Computed values

Within HSE, Sr2ZnF6 (I4/mmm) is found to have an E_onset (α = 10 μm⁻¹) of 8.265 eV, a reflectivity at 589 nm of 3.537 %, a 589 nm refractive index of 1.463, an Im(ñ) at 589 nm of 0.000, a 193 nm refractive index of 1.553 and an Im(ñ) at 193 nm of 0.000.
Within GGA-PBEsol, Cr3AgS8 (C2/m) is found to have a magnetic moment of 0.25 μB per atom.
LuCr2AlO6 (R3) was studied in HSEsol, where its elastic modulus C44 equals 127.5 GPa, its largest atomic spin magnetic moment equals 2.597 μ_B, its Poisson's ratio (Hill) equals 0.290, its isotropic aggregate VP equals 7.502 km/s, its vt (polycrystal) equals 4.079 km/s and its ΘD (elastic) equals 629.1 K.
Within r²SCAN, V6ON5 (I4/mmm) (on the lattice of Nb6ON5) is found to have a density of electronic states g(E) within roughly 0.4 eV on either side of the Fermi level of 0.661 states/eV per atom, a spin polarization around the Fermi energy of 10.60 % and a largest atomic spin magnetic moment of 1.277 μ_B.
Within HSE, MgCu7S5Se3 (P3m1) (+1.5% biaxial strain in the (0001) plane, other dimensions held) is found to have a computed energy gap of 0.00 eV.
Ga2PSb (Pmc21) was studied in HLE17, where its computed smallest valence-to-conduction band gap at the same k-point equals 0.380 eV.
Within SevenNet-l3i5 (machine-learned potential), AgCu2PbSe4 (I-42m) is found to have a formation energy from the elements of -0.16 eV/atom.
Within r²SCAN, GeSi8C (R3m) is found to have a density of electronic states g(E) within roughly 0.2 eV on either side of the Fermi level of 0.036 states/eV per atom, a Voigt–Reuss–Hill shear modulus of 66.10 GPa, a Hill-averaged Young's modulus of 162.9 GPa, an elastic modulus C11 of 181.8 GPa, an elastic modulus C12 of 61.48 GPa and an elastic modulus C13 of 47.29 GPa.
Within GGA-PBEsol, TiTe (titanium(II) telluride) (Cmcm) is found to have a formation energy from the elements of -0.69 eV/atom.
CsTiI3 (P63/mmc) (-1% biaxial strain in the (10-10) plane) was studied in PBEsol+DMFT, where its largest long-lived d-shell local moment in the paramagnetic state equals 1.732 μ_B and its largest instantaneous d-electron local moment equals 2.030 μ_B.
Within GGA-PBEsol, Ni4Au3 (I4/mmm) is found to have a density of electronic states g(E) within roughly 0.2 eV on either side of the Fermi level of 1.231 states/eV per atom, a spin polarization around the Fermi energy of -68.08 % and a largest atomic spin magnetic moment of 0.533 μ_B.
Hf2Ni3CuAl2 (P3m1) (at 3 GPa) was studied in DFT-LDA, where its density of electronic states g(E) within roughly 0.2 eV on either side of the Fermi level equals 0.446 states/eV per atom.
BaMg5Hg2 (Immm) was studied in vdW-DF-C09, where its density of electronic states g(E) within roughly 0.2 eV on either side of the Fermi level equals 0.513 states/eV per atom.
Within MACE-MPA-0 (machine-learned potential), Cs2CuIrBr6 (Fm-3m) (remark: without LO-TO splitting) is found to have a top zone-centre optical mode of 167 cm^-1.
Within mBEEF, Cu3In (Fm-3m) is found to have a density of electronic states g(E) within roughly 0.2 eV on either side of the Fermi level of 0.258 states/eV per atom and a mean Fermi velocity ⟨vF⟩ of 12.84 10⁵ m/s.
Cu2ZnGeSTe3 (Cm) (+1.2% biaxial strain in the (001) plane) was studied in r²SCAN, where its atomic volume equals 25.0 A^3/atom.
Cd3Zn2Se4Te (Imm2) was studied in GW (G₀W₀@HSE06), where its computed energy gap equals 1.63 eV.
PtCuGaZn (F-43m) was studied in HSE, where its density of electronic states g(E) within roughly 0.2 eV on either side of the Fermi level equals 0.230 states/eV per atom, its mean Fermi velocity ⟨vF⟩ equals 13.72 10⁵ m/s, its Voigt–Reuss–Hill shear modulus equals 27.98 GPa, its Hill-averaged Young's modulus equals 79.09 GPa, its elastic modulus C11 equals 157.4 GPa and its elastic modulus C12 equals 149.8 GPa.
Within vdW-DF2, CsCl-type caesium bromide (Pm-3m) (-2.4% biaxial strain in the (110) plane) is found to have a strain energy per atom of 5.024 meV/atom and a mean biaxial stress (tension positive) of -0.829 GPa.
MnCo2Fe9 (P4/mmm) was studied in GGA-PBEsol (remark: doubtful), where its magnetic moment equals 0.35 μB per atom.
TaAl2 (P6422) (on the lattice of TaRu2) was studied in WC, where its density of electronic states g(E) within roughly 0.2 eV on either side of the Fermi level equals 0.680 states/eV per atom.
USb (uranium monoantimonide) (P63/mmc) (started as wurtzite) was studied in PBEsol+SOC, where its magnetic moment equals 1.25 μB per atom.
Rb6O2ClBr (Cmmm) was studied in TASK, where its directional harmonic mean hole mass ⟨1/mh*⟩⁻¹ equals 1.575 m_e.
Np2Te5 (P42/nmc) was studied in r²SCAN (remark: doubtful: it includes the strain energy of another functional's geometry), where its formation energy from the elements equals -0.93 eV/atom.